First-principles data

r2SCAN meta-GGA predicts that interstitial hydrogen in amorphous InGaZnO4 quenched at 3 K/ps (structure 3, 168 atoms per cell) (remark: a learned potential made the glass; not checked against measurements) has an all-O-site mean energy relative to the global minimum found, q = +1 of 0.69 eV and a spread (standard deviation) of the site energies over all O sites, charge state +1 of 0.41 eV.